Computed values

DFT (r2SCAN) run on Nd4Si2O7S3 in I41/amd finished: electron density-of-states effective mass = 3.4 m₀, effective density of states for electrons at T = 300 K = 1.6e+20 cm⁻³, spacing of the two lowest CBs = 0.03 eV, mh* = 15 m₀, hole DOS mass mdh = 9.2 m₀, valence band effective density of states Nv at 300 K = 7e+20 cm⁻³
r²SCAN+U run on MgMnGeO4 in Imma finished: electron density-of-states effective mass = 0.35 m₀, effective density of states for electrons at T = 300 K = 5.3e+18 cm⁻³, energy of the next same-spin conduction band above the lowest conduction band = 1.64 eV, mh* = 3.4 m₀, hole DOS mass mdh = 4.6 m₀, valence band effective density of states Nv at 300 K = 2.5e+20 cm⁻³
DFT (r2SCAN) run on Li2Ta2O3F6 in P3_121 finished: electron density-of-states effective mass = 8.8 m₀, effective density of states for electrons at T = 300 K = 6.6e+20 cm⁻³, spacing of the two lowest CBs = 0.00 eV, mh* = 2.3 m₀, hole DOS mass mdh = 4.0 m₀, valence band effective density of states Nv at 300 K = 2e+20 cm⁻³
r²SCAN+rVV10 run on Y6MnBr10 in P-1 finished: electron density-of-states effective mass = 6.7 m₀, effective density of states for electrons at T = 300 K = 4.4e+20 cm⁻³, energy of the next same-spin conduction band above the lowest conduction band = 0.57 eV, mh* = 2.2 m₀, hole DOS mass mdh = 2.4 m₀, valence band effective density of states Nv at 300 K = 9.4e+19 cm⁻³
DFT (r2SCAN) run on LiZn4P3 in R-3m finished: electron density-of-states effective mass = 1.1 m₀, effective density of states for electrons at T = 300 K = 2.7e+19 cm⁻³, spacing of the two lowest CBs = 0.99 eV, mh* = 0.56 m₀, hole DOS mass mdh = 1.0 m₀, valence band effective density of states Nv at 300 K = 2.6e+19 cm⁻³
DFT (r2SCAN) run on OsGa2 in Fddd finished: electron density-of-states effective mass = 3.9 m₀, effective density of states for electrons at T = 300 K = 1.9e+20 cm⁻³, spacing of the two lowest CBs = 0.27 eV, mh* = 0.23 m₀, hole DOS mass mdh = 0.26 m₀, valence band effective density of states Nv at 300 K = 3.3e+18 cm⁻³
DFT (r2SCAN) run on NaMgH3 in Pnma finished: electron density-of-states effective mass = 0.52 m₀, effective density of states for electrons at T = 300 K = 9.5e+18 cm⁻³, spacing of the two lowest CBs = 0.00 eV, mh* = 1.3 m₀, hole DOS mass mdh = 1.4 m₀, valence band effective density of states Nv at 300 K = 4e+19 cm⁻³
DFT (r2SCAN) run on CeMgPa2O8 in I-4m2 finished: electron density-of-states effective mass = 21 m₀, effective density of states for electrons at T = 300 K = 2.4e+21 cm⁻³, spacing of the two lowest CBs = 0.00 eV, mh* = 1.9 m₀, hole DOS mass mdh = 3.2 m₀, valence band effective density of states Nv at 300 K = 1.4e+20 cm⁻³
r²SCAN+U run on UMoO5 in Pcca finished: electron density-of-states effective mass = 11 m₀, effective density of states for electrons at T = 300 K = 9.8e+20 cm⁻³, energy of the next same-spin conduction band above the lowest conduction band = 0.00 eV, mh* = 1.6 m₀, hole DOS mass mdh = 5.4 m₀, valence band effective density of states Nv at 300 K = 3.1e+20 cm⁻³
DFT (r2SCAN) run on K2Ca2(CO3)3 in R3 finished: electron density-of-states effective mass = 0.71 m₀, effective density of states for electrons at T = 300 K = 1.5e+19 cm⁻³, spacing of the two lowest CBs = 0.37 eV, mh* = 20 m₀, hole DOS mass mdh = 9.4 m₀, valence band effective density of states Nv at 300 K = 7.3e+20 cm⁻³
DFT (r2SCAN) run on PbBiO(AsO4) in C2/m finished: electron density-of-states effective mass = 0.64 m₀, effective density of states for electrons at T = 300 K = 1.3e+19 cm⁻³, spacing of the two lowest CBs = 0.50 eV, mh* = 2.4 m₀, hole DOS mass mdh = 4.7 m₀, valence band effective density of states Nv at 300 K = 2.5e+20 cm⁻³
DFT (r2SCAN) run on LaScO2S in P4mm finished: electron density-of-states effective mass = 1.5 m₀, effective density of states for electrons at T = 300 K = 4.8e+19 cm⁻³, spacing of the two lowest CBs = 0.89 eV, mh* = 1.2 m₀, hole DOS mass mdh = 2.2 m₀, valence band effective density of states Nv at 300 K = 8.3e+19 cm⁻³
r²SCAN+rVV10 run on Tl2InGaSe4 in I-4 finished: electron density-of-states effective mass = 2.2 m₀, effective density of states for electrons at T = 300 K = 8.2e+19 cm⁻³, spacing of the two lowest CBs = 0.37 eV, mh* = 0.77 m₀, hole DOS mass mdh = 1.2 m₀, valence band effective density of states Nv at 300 K = 3.5e+19 cm⁻³
DFT (r2SCAN) run on CsRb2NpO5 in Immm finished: electron density-of-states effective mass = 36 m₀, effective density of states for electrons at T = 300 K = 5.5e+21 cm⁻³, spacing of the two lowest CBs = 0.64 eV, mh* = 3.8 m₀, hole DOS mass mdh = 4.5 m₀, valence band effective density of states Nv at 300 K = 2.4e+20 cm⁻³
r²SCAN+rVV10 run on C18H12O14Yb2 in P-1 finished: electron density-of-states effective mass = 29 m₀, effective density of states for electrons at T = 300 K = 3.8e+21 cm⁻³, energy of the next same-spin conduction band above the lowest conduction band = 2.53 eV, mh* = 26 m₀, hole DOS mass mdh = 15 m₀, valence band effective density of states Nv at 300 K = 1.4e+21 cm⁻³
DFT (r2SCAN) run on orthorhombic LaInO3 in Pnma finished: electron density-of-states effective mass = 0.48 m₀, effective density of states for electrons at T = 300 K = 8.3e+18 cm⁻³, spacing of the two lowest CBs = 1.67 eV, mh* = 1.4 m₀, hole DOS mass mdh = 1.8 m₀, valence band effective density of states Nv at 300 K = 5.8e+19 cm⁻³